First-principles data

Co solute at the (11-24)[1-100] symmetrical tilt grain boundary in hcp Ru, replacing ruthenium 1.2 Å from the grain-boundary plane, one solute atom for every 0.65 nm²; r2SCAN meta-GGA (remark: this method missed its lab check); energy change on moving the solute from a substitutional site in bulk Ru to the segregation site -0.41 eV